| crystal | space group | case | functional | result | measured |
|---|---|---|---|---|---|
| HfV3O8 | C222, No. 21 | - | DFT-r2SCAN | calculated density 5.519 g/cm³; avg. NN distance r_NN 1.919 Å; length of lattice vector a 5.375 Å; lattice parameter b 9.581 Å; cell length c 5.366 Å; mean distance between the vanadium site and the 6 closest atoms 1.928 Å | - |
| RuFe2Co | P4/mmm | - | DFT-PBE | calculated density 9.127 g/cm³; avg. NN distance r_NN 2.502 Å; length of lattice vector a 2.906 Å; cell length c 5.852 Å; mean distance between the cobalt site and the 14 closest atoms 2.666 Å | - |
| Mg2GeHfO6 | R3, No. 146 | - | DFT-r2SCAN | calculated density 6.248 g/cm³; avg. NN distance r_NN 1.953 Å; length of lattice vector a 5.137 Å; cell length c 13.81 Å; mean distance between the hafnium site and the 6 closest atoms 2.093 Å | - |
| MoP (molybdenum phosphide) | P6_3/mmc, No. 194 | - | DFT-PBE | calculated density 7.242 g/cm³; avg. NN distance r_NN 2.458 Å; length of lattice vector a 3.239 Å; cell length c 12.82 Å; mean distance between the phosphorus site and the 6 closest atoms 2.462 Å | MoP (P-6m2): density = 7.34 g/cm³ |
| Pb3Ge8C | Pm, No. 6 | - | DFT (LDA) | calculated density 7.095 g/cm³; avg. NN distance r_NN 2.369 Å; length of lattice vector a 7.362 Å; lattice parameter b 3.993 Å; cell length c 9.755 Å; angle between the a and c axes of the conventional cell 97.63 degrees | - |
| Mg2HgZnTe4 | Cm, No. 8 | - | DFT-PBEsol | calculated density 5.306 g/cm³; avg. NN distance r_NN 2.715 Å; length of lattice vector a 16.68 Å; lattice parameter b 4.496 Å; cell length c 7.777 Å; angle between the a and c axes of the conventional cell 117.7 degrees | - |
| PtNi4Cu5 | P4/mmm, No. 123 | - | DFT-PBEsol | calculated density 10.90 g/cm³; avg. NN distance r_NN 2.441 Å; length of lattice vector a 2.873 Å; cell length c 13.80 Å; average distance from the Cu site to the atoms in its nearest-neighbour shell 2.532 Å | - |
| Ti3ReS5Se3 | P3m1 | - | PBE+D3(BJ) | calculated density 5.275 g/cm³; avg. NN distance r_NN 2.455 Å; length of lattice vector a 3.329 Å; cell length c 23.85 Å; mean distance between the titanium site and the 6 closest atoms 2.483 Å | - |
| wurtzite silicon carbide | - | - | DFT-r2SCAN | calculated density 3.221 g/cm³; avg. NN distance r_NN 1.883 Å; length of lattice vector a 3.075 Å; cell length c 5.048 Å; minimum nearest-neighbour distance for Si 1.883 Å | density = 3.2 g/cm³ (2H wurtzite, single crystal, X-ray density, X-ray diffraction), a = 3.08, c = 5.05 Å (2H (wurtzite)) |
| ordered WSe0.5Te1.5 | Imm2, No. 44 | Imm2-ordered, unlike-pair fraction 29% | rev-vdW-DF2 | calculated density 9.447 g/cm³; avg. NN distance r_NN 2.672 Å; length of lattice vector a 3.477 Å; lattice parameter b 27.86 Å; cell length c 6.019 Å | - |
| Au2CuInSn | P3m1, No. 156 | - | DFT-r2SCAN | calculated density 11.51 g/cm³; avg. NN distance r_NN 2.724 Å; length of lattice vector a 4.537 Å; cell length c 5.589 Å; mean distance between the tin site and the 5 closest atoms 2.780 Å | - |
| TiNb3Rh6Al2 | P-3m1, No. 164 | - | DFT-r2SCAN | calculated density 9.171 g/cm³; avg. NN distance r_NN 2.563 Å; length of lattice vector a 4.399 Å; cell length c 10.79 Å; mean distance between the rhodium site and the 8 closest atoms 2.704 Å | - |